compound	symmetry	method	B_0 [GPa]
Ti2MoSi6	C222	r2SCAN meta-GGA	172
Ta₃W₅	Im-3m	PET-OMAD-S (machine-learned potential)	250
Sc2InAlN4	P2/m	r2SCAN meta-GGA	216
Ba₂SrS₃	P-3m1	DFT (PBEsol)	48
ordered TiPtGe₀.₅Si₀.₅	R3m	SevenNet-0 (machine-learned potential)	150
Ni₃AuIn₄	Im-3m	HSE06 hybrid DFT	122
RbScGeCl6	P312	GAM	17
VIrGe	F-43m	DFT (PBEsol)	205
La₂Rh₂Ag	P2/m	PET-MAD-S 1.6 (machine-learned potential)	68
KGeAs	P3m1	PBEsol+D3	36
ordered Ga₀.₈Al₀.₂As₀.₂Sb₀.₈	R3m	SevenNet-0 (machine-learned potential)	45
ordered In₀.₅Ga₀.₂₅Al₀.₂₅Sb	Pmm2	PET-MAD-S 1.6 (machine-learned potential)	46
TaPtAl	F-43m	PET-OMat-S (machine-learned potential)	165
ordered Mg₀.₂Zn₀.₄Hg₀.₄Te	Imm2	DFT (PBEsol)	44
GaAl₂P₃	Imm2	PET-MAD-S 1.6 (machine-learned potential)	80
SrAlSn	P-6m2	DFT (PBEsol)	43